Simulation summary

Q: What does DFT-PBEsol give for a 6-atom In cluster on bare β-Mo2N(001) (most stable three-dimensional or standing geometry)?
A: The shortest In-In bond length in the cluster is 2.86 Å, the min. distance to a surface nitrogen atom is 2.47 Å, the net Bader charge of the cluster is 0.07 e, the net spin magnetization of the cluster by Hirshfeld partitioning is 0.0 μB and the adhesion energy of the cluster to the support, without cluster relaxation energy (positive = attractive) is 10.74 eV.